Computed values

formula	case	theory	remark	result
pristine Cu(111)	HfCl4 adsorbed on a full inhibitor layer of 1,2-ethanedithiol (bound by ethanedithiol → C2H5S2* + ½ H2; 6.1 per nm²), 1.48 nm² cell	r2SCAN+rVV10	-	shortest distance from the molecule's Cl to an inhibitor's H 2.54 Å; shortest distance from the molecule's Hf to an inhibitor's S 2.83 Å; height of the precursor's Hf above the undisturbed layer's top heavy atom 2.5 Å; net Bader charge of the adsorbed molecule -0.07 e
(2×1)-O/W(110) with 1/2 ML of O at 3-fold sites	HfCl4 adsorbed on a full inhibitor layer of aniline (bound by aniline → C6H6N* + ½ H2; 3.5 per nm²), less one molecule per cell,, 1.70 nm² cell	r2SCAN+rVV10	the inhibitors move aside, over an unknown barrier	shortest distance from the molecule's Cl to an inhibitor's H 2.32 Å; shortest distance from the molecule's Hf to the surface's O 2.09 Å; height of the precursor's Hf above the undisturbed layer's top heavy atom -1.8 Å; net Bader charge of the adsorbed molecule -0.07 e
pristine TiN(100)	Si2Cl6 adsorbed on a full inhibitor layer of butanethiol (bound by BuSH → C4H9S* + ½ H2; 5.6 per nm²), 1.78 nm² cell	r2SCAN+rVV10	the reference layer relaxed to a lower form	shortest distance from the molecule's Cl to an inhibitor's H 2.88 Å; height of the precursor's Si above the undisturbed layer's top heavy atom 3.6 Å; net Bader charge of the adsorbed molecule 0.00 e